Calculated properties

At the DFT (LDA) level, Cu4BiSb3S8 (space group Pm) (remark: doubtful: it includes the strain energy of another functional's geometry) shows an energy of mixing from CuBiS2 and CuSbS2 in the Pnma structure of 0.964 meV/atom.